DFT results

We ran DFT-HSE06 on Mg3HgZnS5 in R3m (on the lattice of Cd3HgZnS5) and found that its calculated bandgap is 2.1 eV.